Simulation summary

Q: What does DFT (LDA) give for aluminum on the zinc site in zinc-blende SeZn in F-43m (1 in 16) (remark: doubtful: it includes the strain energy of another functional's geometry)?
A: The energy of substitution is 0.99 eV.